Calculated properties

Si/Ti-terminated Ti$_5$Si$_3$(0001) with S at the transition state for inward diffusion, 2.1 S atoms per nm², between the lowest-energy site up to 2.15 Å below the surface and the lowest-energy site 2.15–4.3 Å below it
functional: rev-vdW-DF2
vibrational wavenumber of S in the frozen host (lower of two modes normal to the path): 401 cm^-1
frequency ν of the stiffer of the two S vibrations perpendicular to the diffusion path, host held fixed: 408 cm^-1

subsurface S interstitial at the Si-terminated PtSi(011) surface, lattice parameters ordered b < a < c, 1.3 atoms nm⁻² S, minimum-energy site at most 2.37 Å deep
functional: rev-vdW-DF2
remark: a host atom moved far off its site; metastable, as a structure with a displaced host atom lies lower
ν$_{min}$(S) (lowest of 3 modes, fixed host): 299 cm^-1
S vibrational frequency (second highest of three modes, frozen lattice): 345 cm^-1
ν$_{max}$(S) (highest of 3 modes, fixed host): 369 cm^-1